Computed values

According to DFT-HSE06, the rhombohedral Al2GaNi4Y(10-10) surface (space group R-3m) (3.5 Å film) has a work function of 3.52 eV.

According to DFT (LDA), the orthorhombic Cd2Sr(110) surface (space group Imma) (8.5 Å film) has a work function of 3.29 eV.

According to DFT (LDA), a slab cut parallel to the (100) plane of Co2Hf2Ir (about 10 Å thick (on the ordered crystal's own axes)) has a work function of 3.38 eV.

According to MS-PBEl, a slab cut parallel to the (100) plane of AlSi2Zr2 (about 8 Å thick (on the ordered crystal's own axes), with Ga for the outermost Al) has a work function of 3.99 eV.

According to HSEsol, the rhombohedral Co3Fe4(0001) surface (space group R-3m) (11.3 Å film) has a work function of 3.93 eV.

At the DFT (LDA) level, the tetragonal Pt2Ta(001) surface (space group I4/mmm) (12.6 Å film) shows a work function of 5.70 eV.

According to DFT-r2SCAN, the orthorhombic CuGaZn3(010) surface (space group Cmcm) (11.5 Å film) has a work function of 4.15 eV.

According to HSE12s, the rhombohedral CuRh4(10-11) surface (space group R-3m) (6.9 Å film) has a work function of 4.45 eV.

According to DFT-PBEsol, the tetragonal BMo4Si(110) surface (space group P4/mcc) (8.1 Å film) has a work function of 4.24 eV.

According to DFT-PBEsol, the monoclinic La6S2SbTe3(010) surface (space group C2/m) (6.5 Å film) has a work function of 2.49 eV.

At the DFT-r2SCAN level, the trigonal La3STe2(11-20) surface (space group P-3m1) (8.6 Å film) shows a work function of 2.62 eV.

According to DFT-HSE06, the tetragonal IrO4Ru(100) surface (space group I4_1md) (9.5 Å film) has a work function of 6.14 eV.

At the DFT-r2SCAN level, the (11-20) surface of Ba2PdGe (space group R3m) (4.5 Å film) shows a work function of 2.65 eV.

At the HISS level, the hexagonal BaFe2H6(10-11) surface (space group P6/mmm) (6.2 Å film) (remark: doubtful: this k-mesh is coarse for a metal) shows a work function of 3.20 eV.

At the rVV10 level, a sheet of PtPd3Se8 (space group C2/m) (2 layers) shows a work function of 5.18 eV.

According to DFT-HSE06, the (001) surface of BaIn4Ge2 (space group P42/mnm) (8.9 Å film) has a work function of 3.74 eV.

At the DFT (LDA) level, a (010) film of TaWSi (about 9 Å thick ({100} on the underlying tetragonal axes)) shows a work function of 4.30 eV.

According to DFT-PBEsol, the monoclinic Hf2Ni2Zn3(001) surface (space group C2/m) (11.6 Å film) has a work function of 4.18 eV.

According to DFT-HSE06, the (10-10) surface of HfNi3Zn2 (space group P-3m1) (10.8 Å film) has a work function of 3.77 eV.

At the DFT-r2SCAN level, the monoclinic Au2BiInSn(010) surface (space group C2/m) (4.4 Å film) shows a work function of 4.09 eV.

At the DFT-HSE06 level, the hexagonal La2P2PtRh(11-20) surface (space group P-6m2) (4.1 Å film) shows a work function of 3.54 eV.

At the r2SCAN+rVV10 level, the tetragonal CrZnZr2(110) surface (space group P4/mmm) (9.2 Å film) shows a work function of 4.21 eV.

According to DFT-HSE06, the rhombohedral Al4Co3(11-20) surface (space group R3m) (5.4 Å film) (remark: doubtful) has a work function of 4.12 eV.

At the DFT (LDA) level, a 2D sheet of rhombohedral Mn2SSe2 (space group R-3m) (2 layers) shows a work function of 5.27 eV.

At the DFT-HSE06 level, the tetragonal AlIn8(100) surface (space group I4/mmm) (20.3 Å film) shows a work function of 3.91 eV.

At the DFT-r2SCAN level, the rhombohedral Pt2Si2TiZr(11-20) surface (space group R3m) (6.3 Å film) shows a work function of 4.01 eV.

According to vdW-DF-C09, the trigonal AgCu4Ni(10-10) surface (space group P-3m1) (9.0 Å film) has a work function of 4.66 eV.

According to r2SCAN+rVV10, the hexagonal MoN3Ta2(11-20) surface (space group P-6m2) (5.8 Å film) has a work function of 4.54 eV.

At the rMGGAC level, a slab cut parallel to the (101) plane of GeZr2 (about 10 Å thick) shows a work function of 3.29 eV.

According to DFT-r2SCAN, the (100) surface of Ac4CoCl5 (space group Immm) (6.0 Å film) has a work function of 2.51 eV.

At the DFT-HSE06 level, the (111) surface of WAl (space group Fd-3m) (10.8 Å film) shows a work function of 4.69 eV.

At the v2-sregTM level, the monoclinic Ag5Pt7(001) surface (space group C2/m) (20.6 Å film) shows a work function of 5.26 eV.